Compound & Symmetry & System & Method & Remark & Result \\
\hline
monoclinic hafnia & - & B replacing Hf, lowest-energy structure taken separately for each charge & r²SCAN & the supercell may bias an open shell's anisotropy; not checked against measurements & lowest principal elastic dipole moment at charge 0 (positive sign: defect expands the lattice) -2.1 eV; middle principal value of the elastic dipole tensor Pij at q = 0 (positive = expands the crystal) 2.9 eV; largest eigenvalue of the defect force-dipole tensor at charge 0 (positive when the defect expands the lattice) 4.3 eV \\
gallium arsenide & - & P interstitial defect, ground-state configuration along the migration path & r²SCAN & this method missed its lab check & lowest diagonal component of the elastic dipole tensor in its principal axes, for charge state -1 and a Fermi level at the valence band edge (positive if it swells the crystal) 7.1 eV; elastic dipole tensor, middle principal component, q = -1, EF at VBM, positive if the defect expands the lattice 10.1 eV; largest principal elastic dipole component, q = -1, Fermi level referenced to and set at the VBM (positive sign for lattice dilation) 16.7 eV \\
bixbyite indium(III) oxide & Ia3̄ & He interstitial defect, ground-state configuration along the migration path & GGA-PBEsol & not checked against measurements & lowest principal elastic dipole moment at charge 0 (positive sign: defect expands the lattice) 1.1 eV; middle principal value of the elastic dipole tensor Pij at q = 0 (positive = expands the crystal) 2.9 eV; largest eigenvalue of the defect force-dipole tensor at charge 0 (positive when the defect expands the lattice) 2.9 eV \\
3C-SiC & F-43m & B on C's site next to B on C's site, in its lowest form at each charge & HSE06 & not checked against measurements & lowest diagonal component of the elastic dipole tensor in its principal axes, for charge state +1 and a Fermi level at the valence band edge (positive if it swells the crystal) -3.7 eV; elastic dipole tensor, middle principal component, q = +1, EF at VBM, positive if the defect expands the lattice 16.1 eV; largest principal elastic dipole component, q = +1, Fermi level referenced to and set at the VBM (positive sign for lattice dilation) 23.9 eV \\
HfSiO4 & I41/amd & F on O's site next to a vacancy of Hf, in its lowest form at each charge & HSE06 & not checked against measurements & lowest diagonal component of the elastic dipole tensor in its principal axes, for charge state -1 and a Fermi level at the valence band edge (positive if it swells the crystal) 0.0 eV; elastic dipole tensor, middle principal component, q = -1, EF at VBM, positive if the defect expands the lattice 9.9 eV; largest principal elastic dipole component, q = -1, Fermi level referenced to and set at the VBM (positive sign for lattice dilation) 16.6 eV \\
cuprite (copper(I) oxide) & - & Mg replacing Cu, lowest-energy structure taken separately for each charge & r²SCAN & the supercell may bias an open shell's anisotropy; not checked against measurements & lowest principal elastic dipole moment at charge 0 (positive sign: defect expands the lattice) -9.8 eV; middle principal value of the elastic dipole tensor Pij at q = 0 (positive = expands the crystal) -9.5 eV; largest eigenvalue of the defect force-dipole tensor at charge 0 (positive when the defect expands the lattice) -7.5 eV \\
ordered Hf₀.₅Zr₀.₅O₂ & Pc & Ge replacing Hf, alloy with ordered site occupancies, energetically preferred defect structure taken separately for each charge & r²SCAN & the supercell may bias an open shell's anisotropy; not checked against measurements & lowest diagonal component of the elastic dipole tensor in its principal axes, for charge state +1 and a Fermi level at the valence band edge (positive if it swells the crystal) -5.3 eV; elastic dipole tensor, middle principal component, q = +1, EF at VBM, positive if the defect expands the lattice -1.5 eV; largest principal elastic dipole component, q = +1, Fermi level referenced to and set at the VBM (positive sign for lattice dilation) 5.3 eV \\
m-zirconium dioxide & - & oxygen divacancy, lowest-energy structure taken separately for each charge & DD-r2SCAN & the supercell may bias an open shell's anisotropy; not checked against measurements & lowest diagonal component of the elastic dipole tensor in its principal axes, for charge state -1 and a Fermi level at the valence band edge (positive if it swells the crystal) -6.0 eV; elastic dipole tensor, middle principal component, q = -1, EF at VBM, positive if the defect expands the lattice -2.6 eV; largest principal elastic dipole component, q = -1, Fermi level referenced to and set at the VBM (positive sign for lattice dilation) 4.9 eV \\
cubic yttria & - & N replacing O next to an O vacancy defect, lowest-energy structure taken separately for each charge & r²SCAN & not checked against measurements & lowest diagonal component of the elastic dipole tensor in its principal axes, for charge state -1 and a Fermi level at the valence band edge (positive if it swells the crystal) 3.4 eV; elastic dipole tensor, middle principal component, q = -1, EF at VBM, positive if the defect expands the lattice 4.6 eV; largest principal elastic dipole component, q = -1, Fermi level referenced to and set at the VBM (positive sign for lattice dilation) 6.7 eV \\
C54 titanium disilicide & - & Sn replacing Ti & RPBE & not checked against measurements & lowest principal value of the force dipole tensor (positive when it dilates the crystal) 5.8 eV; P2, elastic dipole tensor eigenvalue with P1 ≤ P2 ≤ P3 (positive for expansion) 10.1 eV; elastic dipole tensor, max. principal value (> 0 for expansion) 15.0 eV \\
β-Ga2O3 & C2/m & vacancy of O next to a vacancy of O, in its lowest form at each charge & HSE06 & not checked against measurements & lowest diagonal component of the elastic dipole tensor in its principal axes, for charge state +2 and a Fermi level at the valence band edge (positive if it swells the crystal) -6.0 eV; elastic dipole tensor, middle principal component, q = +2, EF at VBM, positive if the defect expands the lattice 0.5 eV; largest principal elastic dipole component, q = +2, Fermi level referenced to and set at the VBM (positive sign for lattice dilation) 5.3 eV \\
MnP-type nickel monosilicide & - & Mo replacing Ni & RPBE & not checked against measurements & lowest principal value of the force dipole tensor (positive when it dilates the crystal) 4.1 eV; P2, elastic dipole tensor eigenvalue with P1 ≤ P2 ≤ P3 (positive for expansion) 8.3 eV; elastic dipole tensor, max. principal value (> 0 for expansion) 10.7 eV \\
aluminum nitride & - & B replacing Al next to Ge replacing Al, lowest-energy structure taken separately for each charge & DD-r2SCAN & not checked against measurements & lowest diagonal component of the elastic dipole tensor in its principal axes, for charge state -1 and a Fermi level at the valence band edge (positive if it swells the crystal) -3.1 eV; elastic dipole tensor, middle principal component, q = -1, EF at VBM, positive if the defect expands the lattice -0.4 eV; largest principal elastic dipole component, q = -1, Fermi level referenced to and set at the VBM (positive sign for lattice dilation) 18.3 eV \\
theta-aluminum oxide & - & H interstitial defect next to a H interstitial defect, lowest-energy structure taken separately for each charge & HSE06 & the pair may not be bound; not checked against measurements & lowest diagonal component of the elastic dipole tensor in its principal axes, for charge state +2 and a Fermi level at the valence band edge (positive if it swells the crystal) -0.7 eV; elastic dipole tensor, middle principal component, q = +2, EF at VBM, positive if the defect expands the lattice 8.0 eV; largest principal elastic dipole component, q = +2, Fermi level referenced to and set at the VBM (positive sign for lattice dilation) 12.7 eV \\
β-silicon nitride & - & S interstitial defect, ground-state configuration along the migration path & GGA-PBEsol & not checked against measurements & lowest principal elastic dipole moment at charge 0 (positive sign: defect expands the lattice) 5.5 eV; middle principal value of the elastic dipole tensor Pij at q = 0 (positive = expands the crystal) 5.6 eV; largest eigenvalue of the defect force-dipole tensor at charge 0 (positive when the defect expands the lattice) 7.7 eV \\
fluorite-type CoSi2 & Fm-3m & Ta on Co's site & GGA-PBEsol & not checked against measurements & lowest principal value of the force dipole tensor (positive when it dilates the crystal) 3.6 eV; P2, elastic dipole tensor eigenvalue with P1 ≤ P2 ≤ P3 (positive for expansion) 21.0 eV; elastic dipole tensor, max. principal value (> 0 for expansion) 21.0 eV \\
silicon & - & substitutional B next to substitutional N, lowest-energy structure taken separately for each charge & DD-r2SCAN & - & lowest diagonal component of the elastic dipole tensor in its principal axes, for charge state -1 and a Fermi level at the valence band edge (positive if it swells the crystal) -26.4 eV; elastic dipole tensor, middle principal component, q = -1, EF at VBM, positive if the defect expands the lattice -26.4 eV; largest principal elastic dipole component, q = -1, Fermi level referenced to and set at the VBM (positive sign for lattice dilation) -4.5 eV \\
tetragonal rutile tin dioxide & - & Sn vacancy defect next to a H interstitial defect, lowest-energy structure taken separately for each charge & r²SCAN & the supercell may bias an open shell's anisotropy; not checked against measurements & lowest diagonal component of the elastic dipole tensor in its principal axes, for charge state -2 and a Fermi level at the valence band edge (positive if it swells the crystal) 1.0 eV; elastic dipole tensor, middle principal component, q = -2, EF at VBM, positive if the defect expands the lattice 6.7 eV; largest principal elastic dipole component, q = -2, Fermi level referenced to and set at the VBM (positive sign for lattice dilation) 13.0 eV \\
hexagonal lanthana & - & N replacing O next to an O vacancy defect, ground-state configuration along the migration path & r²SCAN & a rival form or path lies close; not checked against measurements & lowest diagonal component of the elastic dipole tensor in its principal axes, for charge state -1 and a Fermi level at the valence band edge (positive if it swells the crystal) 4.7 eV; elastic dipole tensor, middle principal component, q = -1, EF at VBM, positive if the defect expands the lattice 10.1 eV; largest principal elastic dipole component, q = -1, Fermi level referenced to and set at the VBM (positive sign for lattice dilation) 10.5 eV \\
gallium nitride & - & P replacing N next to P replacing N, lowest-energy structure taken separately for each charge & r²SCAN & not checked against measurements & lowest principal elastic dipole moment at charge 0 (positive sign: defect expands the lattice) 33.6 eV; middle principal value of the elastic dipole tensor Pij at q = 0 (positive = expands the crystal) 34.6 eV; largest eigenvalue of the defect force-dipole tensor at charge 0 (positive when the defect expands the lattice) 37.2 eV \\
Si2N2O & Cmc21 & Ni on Si's site, in its lowest form at each charge & r²SCAN & the supercell may bias an open shell's anisotropy; not checked against measurements & lowest diagonal component of the elastic dipole tensor in its principal axes, for charge state -1 and a Fermi level at the valence band edge (positive if it swells the crystal) 5.3 eV; elastic dipole tensor, middle principal component, q = -1, EF at VBM, positive if the defect expands the lattice 8.3 eV; largest principal elastic dipole component, q = -1, Fermi level referenced to and set at the VBM (positive sign for lattice dilation) 11.4 eV \\
α-quartz silica & P3₂21 & B replacing Si next to P replacing Si, lowest-energy structure taken separately for each charge & r²SCAN & not checked against measurements & lowest principal elastic dipole moment at charge 0 (positive sign: defect expands the lattice) -6.9 eV; middle principal value of the elastic dipole tensor Pij at q = 0 (positive = expands the crystal) -4.0 eV; largest eigenvalue of the defect force-dipole tensor at charge 0 (positive when the defect expands the lattice) 0.9 eV \\
cubic diamond (carbon) & - & substitutional B next to substitutional Si, lowest-energy structure taken separately for each charge & r²SCAN & the pair may not be bound & lowest diagonal component of the elastic dipole tensor in its principal axes, for charge state -1 and a Fermi level at the valence band edge (positive if it swells the crystal) 30.3 eV; elastic dipole tensor, middle principal component, q = -1, EF at VBM, positive if the defect expands the lattice 30.3 eV; largest principal elastic dipole component, q = -1, Fermi level referenced to and set at the VBM (positive sign for lattice dilation) 30.9 eV \\
FeSi-type cobalt monosilicide & - & Al replacing Co & GGA-PBEsol & not checked against measurements & lowest principal value of the force dipole tensor (positive when it dilates the crystal) 9.1 eV; P2, elastic dipole tensor eigenvalue with P1 ≤ P2 ≤ P3 (positive for expansion) 9.1 eV; elastic dipole tensor, max. principal value (> 0 for expansion) 13.0 eV \\